Computed values

With HSE06 hybrid DFT, we obtain for an Al substitutional on Zr paired with a Ti substitutional on Hf in ordered Hf0.5Zr0.5O2 in No. 7 (polar orthorhombic phase, Hf and Zr in alternate (001) planes, charge -2, spin 1/2, about C1 symmetry, nucleus: O with 1 Ti at 2.03 Å, 1 Zr at 2.06 Å and 1 Hf at 2.11 Å, 2.03 Å from the atom with the most spin) a ¹⁷O hyperfine coupling (A_xx + A_yy + A_zz)/3 of 4.38 MHz, a ¹⁷O anisotropic HFCC A_aniso (A∥ = A_iso + 2A_aniso) of -1.73 MHz, a ¹⁷O quadrupolar coupling constant C_Q of 1.80 MHz, a η of 0.35, a net unpaired spin inside the atomic Voronoi polyhedron of 0.011 electrons and a s contribution to the site's PAW-sphere spin magnetisation of -0.001 electrons. With ωB97M-V/SMD//B3LYP-D4, we obtain for Si–N bond cleavage in the silicon nitride cluster model Si(OH)F2-NHSiH3 by two HF molecules in aqueous solution (reactants plus 3 explicit H2O, preformed etchant complex conc. 1 M, associative mechanism) (remark: this method missed its lab check; no saddle was found, so a constrained structure stands in for it) an electronic energy ΔE of the third TS (rupture of the Si–N bond) measured from the isolated reactants of -57.9 kJ mol⁻¹. With HSE06 hybrid DFT, we obtain for an O self-interstitial in hexagonal La2O3 in No. 164 (spin state with total moment 0 μB for defect charge +2 and 1 μB for defect charge +1, metastable form of the defect at charge +1) (remark: one charge is never the lowest (negative U); from an extrapolated curve; such barriers missed their lab check, and real ones can be far lower) a classical activation energy for electron capture at charge +2, from the CC diagram of 0.01 eV and a Marcus electron-capture barrier, q = +2 of 0.03 eV. With harmonic transition-state theory on optB88-vdW//rev-vdW-DF2, we obtain for the reaction SiH3CH3* → SiH2CH3* + H* on Si-terminated TaSi2(10-12) precovered with 17.7 Ta per nm² (1.53 nm² cell) (remark: the same calculation in rev-vdW-DF2 missed its lab check on clean surfaces' barriers; the layer has a lower arrangement that the search missed; further bonds break past the saddle) a log₁₀ of the surface reaction probability per collision from the gas phase at 300 °C of 0.0. With PBEsol ΔSCF on r2SCAN+rVV10 geometries, we obtain for a surface Zn atom (bonded to 3 O, and to O of the adsorbate; level with the adsorbate-free surface's top heavy atom; Zn-O 1.90 to 1.99 Å, Zn-adsorbate O 1.98 Å) beside reacted HCOOH (split into CHO2 (on Zn) and H (on O)) on ZnO(10-10) (wurtzite, clean surface) (adsorbed at a surface density of 0.75 × 10¹⁴ per cm²) (remark: its calibration, in a metal, may not carry over; other products may be lower) a Zn 2p3/2 binding energy (referenced to the vacuum level of the adsorbate-free surface, calibrated to one measured line) of 1026.09 eV. With ωB97M-V/C-PCM//B3LYP-D4, we obtain for the aqueous reaction H2O + Si(OH)3(SiF3) → SiHF3 + Si(OH)4 (undissociated molecules at 1 mol/L in pure water, no explicit solvent) (remark: checked against only a few measurements) a change in Gibbs energy on reaction at 25 °C of -141.8 kJ mol⁻¹. With binary-encounter-Bethe (BEB) theory on G0W0 levels//ωB97X-D3(BJ), we obtain for gaseous VCl3(OEt) (name: trichloro(ethoxo)vanadium) (remark: not checked against measurements) a total electron impact ionisation cross-section at 10 eV of 0.0191 Å², a total electron impact ionisation cross-section at 12 eV of 0.235 Å², a total electron impact ionisation cross-section at 15 eV of 2.51 Å², a total electron impact ionisation cross-section at 20 eV of 7.27 Å², a total electron impact ionisation cross-section at 30 eV of 13.9 Å² and a total electron impact ionisation cross-section at 50 eV of 19.5 Å². With HSE06 hybrid DFT, we obtain for a C substitutional on O paired with a Ca substitutional on Zr in monoclinic ZrO2 in No. 14 (charge -1, spin 1/2, on the O site with 3 Zr at a mean 2.09 Å, about C1 symmetry, nucleus: C with 1 O at 1.44 Å and 2 Zr at 2.15 to 2.25 Å, part of the defect and with the most spin) a smallest-magnitude principal component of the carbon-13 HFC tensor of 10.2 MHz, a principal ¹³C hyperfine coupling constant of intermediate magnitude of 18.1 MHz, a largest-magnitude principal component of the carbon-13 HFC tensor of 198 MHz and a core-polarization correction to the ¹³C Fermi-contact hyperfine coupling of -70.3 MHz. With HSE06 hybrid DFT, we obtain for tetragonal (P42/nmc) Hf0.5Zr0.5O2 with Y on 6.25% of the cation sites and Cl on 3.12% of the anion sites (stress-free, one quasi-random Hf15Zr15Y2O62Cl2 cell) (remark: not checked against measurements; the tetragonal cell is distorted, and is tetragonal only on average) an ε_∞ (mean) of 4.53. With r2SCAN+rVV10//rev-vdW-DF2, we obtain for the reaction SiH3Cl* → SiH3* + Cl* on Si-terminated tetragonal MoSi2(112) precovered with 3.6 (Cp) per nm² (lateral cell area: 1.65 nm²) (remark: the same calculation in rev-vdW-DF2 missed its lab check on clean surfaces' barriers; the barrier may be too high, as the path starts above the reactants' lowest state; the layer rearranges into a higher form than its reference, and a lower one may exist; the search may have missed a lower arrangement of the layer) an energy barrier for the surface reaction from the adsorbed initial state of 1.31 eV and an apparent activation energy relative to the gas-phase reactant of 0.99 eV. With HSE06 hybrid DFT, we obtain for an Ag substitutional on Si in β-Si3N4 in No. 176 (q = +1, S = 2, approx. Cs point group) (remark: the ground state is unsure) a total spin population on the Ag atoms of 0.62 electrons, a total spin population on the N atoms of 3.34 electrons and a total spin population on the Si atoms of 0.04 electrons. With r2SCAN meta-GGA, we obtain for B on a lattice site paired with interstitial Fe in Si (+1 charge state, slightly distorted from C3v to Cs) a B–Si separation averaged over 4 neighbours of the defect's boron atom (64-site supercell, single-k-point sampling) of 2.141 Å and a net μ_spin of 4 Bohr magnetons. With ωB97M-V//ωB97X-D3(BJ), we obtain for the gas-phase dissociation TiH(vinyl)3⁺ (rearranged) → TiH(vinyl)2⁺ + C2H3 (remark: not checked against measurements) an energy change on dissociation at 0 K of 3.97 eV. Calculations on a Hf substitutional on Si paired with interstitial Na in quartz (SiO2) in No. 154 (charge 0, spin 1/2, about C1 symmetry, nucleus: O with 1 Si at 1.59 Å, 1 Hf at 2.03 Å and 1 Na at 2.25 Å, 2.03 Å from the atom with the most spin) with DD-PBE0 on HSE06 geometries (remark: this charge is never the stable one) yield a ¹⁷O hyperfine coupling (A_xx + A_yy + A_zz)/3 of -15.4 MHz, a ¹⁷O anisotropic HFCC A_aniso (A∥ = A_iso + 2A_aniso) of -3.82 MHz, a ¹⁷O quadrupolar coupling constant C_Q of -2.95 MHz and a net unpaired spin inside the atomic Voronoi polyhedron of 0.068 electrons. Calculations on the ligand transfer F* + SiCl3(CH3) → Cl* + SiFCl2(CH3), which hands Cl to a top Hf atom (originally bonded to 6 F) on amorphous-phase HfF4 (A = 1.39 nm² per surface cell) with HSE06-D3(BJ)//r2SCAN+rVV10 (remark: not checked against measurements; one site of one small amorphous model) yield a ΔE_ads before reaction (negative if bound) of -0.63 eV, an E_rxn, isolated reactants to isolated products of -0.32 eV, a reaction energy from the separated reactants to the adsorbed products, before desorption of -0.87 eV and an energy of the desorbed gaseous product relative to its adsorbed state of 0.55 eV. Calculations on an In atom (bonded to 5 O; 3.55 Å from the defect) at an O vacancy with one H 4.1 Å away (charge -1; as H on metal; the missing O was bonded to 1 In and 2 Ga; the metals nearest to the vacant site are In at 1.6 Å, In at 1.6 Å, In at 2.9 Å, In at 3.2 Å and Ga at 3.5 Å) in amorphous In-Ga-O with In:Ga = 2:1 with r2SCAN meta-GGA (remark: such values missed their lab check, which had only other elements; a learned potential made the glass; metals trap two of the electrons, and in HSE06 such forms are almost never as stable as charge +1) yield a nuclear quadrupole interaction constant C_Q(¹¹⁵In) of -218 MHz and a quadrupole asymmetry parameter η of 0.68. Calculations on TiSi(s) growth from the gas-phase reactants TiI4 + 2 SiH3N(CH3)2 with SiI4, 2 HN(CH3)2 and 2 H2 as gaseous by-products with CCSD(T) with measured sublimation enthalpies and rev-vdW-DF2's formation energy of the solid yield a reaction enthalpy at 298 K of 0.34 eV. Calculations on an O atom (bonded to 2 In and 2 Zn; to 2 In and 1 Zn without the defect; 3.82 Å from the defect) at an O vacancy with one H 2.5 Å away (charge -1; as H on metal; the missing O was bonded to 2 In and 2 Zn; the metals nearest to the vacant site are In at 1.6 Å, In at 1.9 Å, In at 2.5 Å, Zn at 2.5 Å and Zn at 2.8 Å) in amorphous In-Ga-Zn oxide (In:Ga:Zn = 5:1:6) with LAK on r2SCAN geometries (remark: such values missed their lab check; a learned potential made the glass; it may ionize in a larger cell; metals trap two of the electrons, and in HSE06 such forms are almost never as stable as charge +1; includes a lasting rearrangement of the glass) yield a C_Q(¹⁷O) of 2.03 MHz. With B3LYP-D4/C-PCM, we obtain for TS2 for cleavage of the Zr–O bond of the ZrO2 model cluster Zr(OH)3-OZr(OH)3 by H3PO4 in water (2 further explicit waters, etchant at 1 mol/L, a path on which the metal first binds the new group; at this point: H transfer) a Zr–O distance to the leaving group of 2.013 Å and an unsigned wavenumber of the imaginary mode of 793 cm^-1. Calculations on a free-standing [110] nanowire (d = 1.02 nm) of cubic TaN in No. 225 (wire stoichiometry Ta12N12, 24 atoms in the 1D unit cell, temperature 300 K, axial current flow) with PBEsol on rescaled r2SCAN geometries (remark: not checked against measurements) yield a ballistic conductance at E − E_F = -0.2 eV of 5.94 G₀, a ballistic conductance at E − E_F = -0.1 eV of 5.09 G₀, a ballistic conductance at E − E_F = +0.1 eV of 5.13 G₀ and a ballistic conductance at E − E_F = +0.2 eV of 6.64 G₀. With r2SCAN meta-GGA, we obtain for a Mg substitutional on Si paired with a Mg substitutional on Si in 4H-SiC in No. 186 (most favourable atomic arrangement for each defect charge) (remark: the spin is unsure; not checked against measurements) an acceptor ionization energy (0/−) of 0.44 eV, a dε(0/-1)/dP, referenced to the VBM of 1 meV/GPa and a pressure dependence of the (0/-1) level depth below E_C, d(E_C − E_T)/dP of 1 meV/GPa. With r2SCAN meta-GGA, we obtain for Mo interstitial migration in alpha-quartz GeO2 in No. 152 (path: the lowest for long-range travel along one line, charge +2) (remark: a rival form or path lies close; the supercell may bias an open shell's anisotropy; not checked against measurements) a lowest eigenvalue of the saddle-point elastic dipole tensor relative to the orientation-averaged ground state (positive for lattice expansion) of -6.1 eV, a second-largest eigenvalue of the migration dipole tensor P_sad − ⟨P_gs⟩, ground state averaged over its orientations, positive sign for dilation of -1.3 eV and a largest eigenvalue of ΔP_ij = P_ij(saddle) − ⟨P_ij(ground state)⟩ averaged over orientations (positive for lattice expansion) of 4.5 eV. With PBEsol on HSE06 geometries, we obtain for a Si substitutional on Hf paired with a Zr substitutional on Hf in orthorhombic HfO2 in No. 29 (charge +1, spin 1/2, about C1 symmetry, nucleus: Zr with 7 O at 2.00 to 2.71 Å, part of the defect, 2.71 Å from the atom with the most spin) (remark: the electron may be partly the host's own; the isotropic part lacks core polarization) a ⁹¹Zr anisotropic hyperfine coupling constant b (A∥ = a + 2b) of -0.39 MHz. With RPBE on r2SCAN+rVV10 geometries, we obtain for an MFM capacitor at V = 0 (film: Pca21 HfO2 (001), both electrodes: W (110)) (8 cation planes thick, bcc W strained to fit the film, abrupt single-domain model, polarization counted from cubic fluorite, with 1/2 H added for each outermost cation at its top interface, at the bottom electrode) (remark: the same calculation in r2SCAN+rVV10 missed its lab check; includes any change in the interface's bonding) a ΔΦ_B for electrons (P away from electrode − P toward electrode) of -0.45 eV.